Calculated properties

* oxygen vacancy (V_O) in a-InGaZnO$_{4}$, 168-atom cell, configuration 6: HSE06 (relaxed in HSE06) + transition-state theory with r2SCAN prefactors (remark: a learned potential made the glass; not checked against measurements) lg(D / cm² s⁻¹) at 100 °C, Fermi level at E$_{C}$, with trapping at charge 0 -19.7, lg(D / cm² s⁻¹) at 200 °C, Fermi level at E$_{C}$, with trapping at charge 0 -15.7, lg(D / cm² s⁻¹) at 300 °C, Fermi level at E$_{C}$, with trapping at charge 0 -13.3, lg(D / cm² s⁻¹) at 400 °C, Fermi level at E$_{C}$, with trapping at charge 0 -11.6